| compound | system | functional | remark | I<sub>IR</sub> per cell (E ⊥ surface) [km/mol] |
|---|---|---|---|---|
| hydroxylated α-Al2O3(0001), with 15.3 bridging OH per nm² | band of the bend of OH bonded to two Al (mixed with the rock of CH3 bonded to Si; the 3rd highest in wavenumber of 3 such; 5 modes per cell) at the reacting site before the step O-SiMe3* + Al2Me6 → O-Al2Me5* + SiMe4 (earlier: SiMe3(NMe2) binds at O-H and loses NMe2 as HNMe2), 1.4 nm² cell | GGA-PBEsol | not checked against measurements | 38 |
| a-InGaZnO<sub>4</sub> surface at a coverage of 6.9 OH/nm² | band of the Ga-O stretch of OH bonded to Ga and In (one mode per cell) at the reacting site before the step O-GaMe2* + H2O → O-GaMe(OH)* + CH4 (earlier: GaMe3 binds at O-H and loses Me as CH4), 1.2 nm² per periodic cell | GGA-PBEsol | not checked against measurements; one small patch, and a learned potential made the glass; noisy force constants; less sure, as it couples to atoms that were held | 1.9 |
| GaN(0001) surface with 75% of the surface Ga sites terminated by OH and 25% by H<sub>2</sub>O | band of the Ga-O stretch of OH2 bonded to Ga (mixed with the torsion of OH bonded to Ga; 4 modes per cell), 1.0 nm² per periodic cell | r²SCAN+rVV10 | not checked against measurements; the slab has an unscreened polarization field | 17 |
| pristine Ru(0001) slab | band of the bend of CH bonded to two C, Pt and Ru (mixed with the C-C stretch of CH bonded to two C, Pt and Ru; the 5th highest in wavenumber of 8 such; 2 modes per cell) at the reacting site after the step Pt(MeCp)Me3 → C9H15Pt* + H* (Pt(MeCp)Me3 dissociates at a C-H bond of the ring's methyl), 1.0 nm² per periodic cell | rev-vdW-DF2 | not checked against measurements; the product may have lower forms | 2.6 |
| bare Ge(100), with buckled dimers (p(2×2)) | band of the skeletal bend at N bonded to two C, Ge and Hf (mixed with the Ge-N stretch of N bonded to two C, Ge and Hf; skeletal bend at Hf bonded to two Ge and three N; the 2nd highest in wavenumber of 3 such; 3 modes per cell) at the reacting site after the step Hf(NEtMe)4 → Hf(NEtMe)3* + NEtMe*, 1.3 nm² cell | rev-vdW-DF2 | not checked against measurements; the product may have lower forms | 7.6 |
| pristine Ir(111) slab | band of the Ge-H stretch of GeH3 bonded to Ir (2 modes per cell) at the reacting site after the step GeH4 → GeH3* + H*, 1.0 nm² per periodic cell | r²SCAN+rVV10 | not checked against measurements; the product may have lower forms | 27 |
| α-cristobalite SiO<sub>2</sub>(101) surface with 4.9 single silanol groups per nm² | band of the Si-O stretch of OH bonded to Si and Zn (one mode per cell) at the reacting site after the step Zn-O-H* + Hf(NMe2)4 → Zn-O-Hf(NMe2)3* + HNMe2 (earlier: ZnMe2 binds at O-H and loses Me as CH4, then H2O replaces the grafted group's Me with OH, releasing CH4), 1.6 nm² per periodic cell | r²SCAN+rVV10 | not checked against measurements; the product may have lower forms | 72 |
| clean Si(001)-(2×1) surface | band of the symmetric Ge-H stretch of GeH2 bonded to two Ge (one mode per cell) at the reacting site after the step Ge2H6(g) → Ge2H5* + H* (at the two atoms of one dimer (bare Ge and bare Ge)), 2.4 nm² per periodic cell | r²SCAN+rVV10 | not checked against measurements; the product may have lower forms | 18 |
| β-Si<sub>3</sub>N<sub>4</sub>(0001) with 6.0 NH<sub>2</sub>/nm² and 6.0 NH/nm² | band of the symmetric N-H stretch of hydrogen-bonded NH2 bonded to Hf and Si (one mode per cell) at the reacting site before the step N-HfCl3* + NH3 → N-HfCl2(NH2)* + HCl (earlier: HfCl4 binds at N-H and loses Cl as HCl), 1.5 nm² per periodic cell | GGA-PBEsol | not checked against measurements | 0.0 |
| a-HfO<sub>2</sub> surface at a coverage of 6.7 OH/nm² | band of the O-H stretch of OH bonded to Hf (one mode per cell) at the reacting site before the step O-H* + MoO2Cl2 → O-MoO2Cl* + HCl, 1.2 nm² per periodic cell | r²SCAN+rVV10 | not checked against measurements; one small patch, and a learned potential made the glass | 10 |
| bare Mo(110) | band of the umbrella of CH3 bonded to Al (one mode per cell) at the reacting site after the step AlMe3 → AlMe2* + Me*, 1.1 nm² cell | rev-vdW-DF2 | not checked against measurements; the product may have lower forms | 2.0 |
| Si<sub>0.5</sub>Ge<sub>0.5</sub>(100), with OH on each dimer's Si and H on its Ge, on alternate sides of the row | band of the Ge-H stretch of GeH bonded to Ge and two Si (one mode per cell) at the reacting site before the step O-H* + Hf(NMe2)4 → O-Hf(NMe2)3* + HNMe2, 1.2 nm² per periodic cell | rev-vdW-DF2 | not checked against measurements; one random arrangement of the alloy | 32 |
| hydroxylated monoclinic ZrO2(-111), with 4.5 bridging OH per nm² | band of the rock of CH3 bonded to Si (the higher in wavenumber of 2 such; 3 modes per cell) at the reacting site after the step O-H* + SiMe3(NMe2) → O-SiMe3* + HNMe2, 1.3 nm² cell | r²SCAN+rVV10 | not checked against measurements; the product may have lower forms | 1.5 |
| adsorbate-free MgO(100) | band of the O-Si stretch of Si bonded to three C and O (one mode per cell) at the reacting site after the step SiMe3(NMe2) → SiMe3* + NMe2*, 1.4 nm² per periodic cell | HSE06-D3(BJ) | not checked against measurements; the product may have lower forms | 32 |
| bare wz-ZnO(10-10) | band of the Mo-O stretch of O bonded to Mo (one mode per cell) at the reacting site after the step MoO2Cl2 → MoO2Cl* + Cl*, 1.3 nm² per periodic cell | r²SCAN+rVV10 | not checked against measurements; the product may have lower forms | 58 |
| clean AlAs(110) | band of the C-C stretch of CH3 bonded to C (the lower in wavenumber of 2 such; one mode per cell) at the reacting site after the step AsH2C(CH3)3(g) → AsHC(CH3)3* + H* (at two bonded surface atoms (bare Al and bare As)), 1.4 nm² cell | rev-vdW-DF2 | not checked against measurements; the product may have lower forms | 0.7 |
| pristine Cu(111) slab | band of the Ru-O stretch of O bonded to Ru (one mode per cell) at the reacting site after the step RuO4 → RuO3* + O*, 0.9 nm² per periodic cell | GGA-PBEsol | not checked against measurements; the product may have lower forms | 98 |
| otherwise H-covered 4H-SiC(11-20) | band of the Si-H stretch of SiH bonded to three C (the lower in wavenumber of 2 such; one mode per cell) beside the reacting site before the step SiH4(g) → SiH3* + H* (at two bonded surface atoms (bare Si and bare C)), 1.1 nm² cell | rev-vdW-DF2 | not checked against measurements | 26 |
| pristine Rh(111) slab | band of the up-and-down vibration of H bonded to three Rh (one mode per cell) at the reacting site before the step NMe2* + H* → HNMe2 (earlier: HNMe2 dissociates at a bond to H), 1.0 nm² per periodic cell | r²SCAN+rVV10 | not checked against measurements | 0.1 |